substitutional P on the Mo site in freestanding 2H-MoS₂ monolayer was studied in r2SCAN+rVV10 (remark: not checked against measurements), where its formation energy when neutral (from black P and bcc Mo) equals 5.34 eV.